Simulation summary

Cs3SnPb2I9 (space group P-3m1)
functional: SCAN
remark: doubtful: it includes the strain energy of another functional's geometry
ΔH_mix relative to CsSnI3 (Pm-3m) and CsPbI3 (Pm-3m): 0.989 meV per atom